Simulation summary

compound  system  functional  remark  result
polar orthorhombic (Pca21) HfO2 with Sr on 6.25% of the cation sites and compensating vacancies on 3.12% of the O sites  (001) film at -2% biaxial strain, one quasi-random Hf30Sr2O62 cell, lowest unconstrained path found for polarization reversal in 32 formula units  r2SCAN+rVV10  -  transition-state volume per cation 32.72 Å³; theoretical bandgap (at the transition state) 4.14 eV
amorphous In-Ga-Zn oxide (In:Ga:Zn = 5:1:6)  Ga atom (bonded to 4 O; 1.76 Å from the defect) at an O vacancy (charge +2; the missing O was bonded to 2 In and 1 Ga; nearest metals Ga at 1.8 Å, In at 2.4 Å, In at 2.6 Å, Zn at 3.2 Å and In at 3.5 Å)  DFT-r2SCAN  not checked against measurements; a learned potential made the glass; without the cell's charged background, about 0.2 eV higher per unit of positive charge; with the core hole its sign may differ  initial-state Ga 1s core-level shift (CLS) from the mean Ga binding energy in the defect-free film 0.28 eV; Ga 1s binding energy shift without final-state effects, relative to the same atom in the absence of the defect 0.21 eV